Computed values

Crystal; Space group; Case; Theory; Result
Sm5Ir3; P4/ncc; -; r2SCAN; "modulus of elasticity in shear 25 GPa; modulus of elasticity 69 GPa"
Te3Se; C2/m; -; Meep, on r2SCAN+rVV10; "extinction ratio of the wire grid at 365 nm 19.6 dB; TM transmittance of the wire-grid polarizer at 365 nm 81 %"
BaSrPH; P21/c; (102) surface; r2SCAN+rVV10; ionization potential 2.89 eV
CuAu3Ga4Te8; P-4; -; r2SCAN+rVV10; E_f -0.24 eV atom⁻¹
Rb3Au3Zn4; P-3m1; (01-13) surface; r2SCAN; workfunction 2.97 eV
potassium strontium tantalum oxide (KSr3Ta4O12); No. 123; -; r2SCAN; "plasma energy (minimum over polarisation directions) 4.50 eV; plasma frequency anisotropy ω_p,mid/ω_p,max along the principal axes 1; integrated solar absorptance A_sol of an optically flat surface 36 %; visible light transmittance of a film 10 nm thick 97 %; localized surface plasmon resonance quality factor −ε_1/ε_2 at 633 nm 3.94; reflectivity at 633 nm 78 %"
NaFeSnO4; P2/m; temperature: 300; Boltzmann equation in PET-OMat, on a structure that the potential relaxed and DFT didn't; "average lattice thermal conductivity at room temperature from the Boltzmann transport equation with a machine-learned potential 4.17 W m-1 K-1; κ_L along the highest-κ_L direction (BTE, MLIP, 300 K) 6.48 W m-1 K-1; lowest directional lattice thermal conductivity at room temperature from the Boltzmann transport equation with a machine-learning interatomic potential 1.32 W m-1 K-1; ratio of largest to smallest principal lattice thermal conductivity at room temperature from the phonon Boltzmann equation with a machine-learnt potential 4.92; mean lattice contribution to the thermal conductivity at room temperature with all elements monoisotopic (Boltzmann equation, machine-learnt potential) 4.19 W m-1 K-1; average phonon linewidth-to-frequency ratio at room temperature from the Boltzmann transport equation with a machine-learned interatomic potential 5.80 %"
cobalt gallium arsenide (Co2GaAs); No. 25; -; r2SCAN; net magnetization 0.00 μB/atom
ordered Ga0.25Al0.75Sb; No. 215; -; r2SCAN+rVV10; compression modulus 57 GPa
magnesium scandium titanium nitride (MgSc2TiN4); No. 123; -; r2SCAN; calculated band gap 0.00 eV
Ag2MgGeS4; No. 121; -; r2SCAN, harmonic; "lowest Γ-point optical phonon frequency (r2SCAN, negative if imaginary) 50 cm^-1; r2SCAN wavenumber of the highest optical mode at Γ excluding the non-analytical term 370 cm^-1; r2SCAN minimum phonon frequency ω_min over cell-doubling modes (< 0 if imaginary) 29 cm^-1; largest-magnitude imaginary frequency in the r2SCAN phonon spectrum (shown as negative, 0 if none) 0 cm^-1; highest r2SCAN phonon frequency 406 cm^-1; first moment of the normalized r2SCAN phonon density of states 198 cm^-1"
yttrium iridium boride (YIr3B); No. 221; -; r2SCAN+rVV10, with independent particles; "film k at 365 nm 2.65; thin-film refractive index (n) at λ = 365 nm 2.83"